DFT results

r2SCAN gives Cs2AuH5 in No. 107 a formation energy from the elements of -0.22 eV per atom.

r2SCAN predicts that SrCa2F6 in No. 162 has a formation energy from the elements of -4.13 eV per atom.

SevenNet-0 (machine-learned potential) gives KPdS6Br in No. 149 a formation energy from the elements of 0.18 eV per atom.

rSCAN predicts that InAl2As2P in No. 6 (remark: doubtful: it includes the strain energy of another functional's geometry) has a formation energy from the elements of -0.57 eV per atom.